Computed values

Calculations on V10Re3Fe3Sb2 in I4/mmm with r2SCAN yield a shear modulus G of 78 GPa and a Young's modulus E of 197 GPa. Calculations on CaLaTh2N4 in P2/m with r2SCAN yield a shear modulus G of 77 GPa and a Young's modulus E of 196 GPa. Calculations on CsMoReO7 in Cc with r2SCAN+U+rVV10 yield a shear modulus G of 16 GPa and a Young's modulus E of 42 GPa. Calculations on ZnCo₂Hf in No. 225 with r2SCAN yield a shear modulus G of 74 GPa and a Young's modulus E of 190 GPa. With r2SCAN, we obtain for ordered Ca₂Mg₁.₅Cd₁.₅AgAs₄ in No. 156 a shear modulus G of 29 GPa and a Young's modulus E of 74 GPa. With r2SCAN, we obtain for Ta₃Ba₃O₁₀ in No. 63 a shear modulus G of 74 GPa and a Young's modulus E of 186 GPa. With r2SCAN+rVV10, we obtain for AcO in No. 216 a shear modulus G of 38 GPa and a Young's modulus E of 98 GPa. With r2SCAN+rVV10, we obtain for HfLi₂Rb₂Te₄ in No. 21 a shear modulus G of 9 GPa and a Young's modulus E of 23 GPa.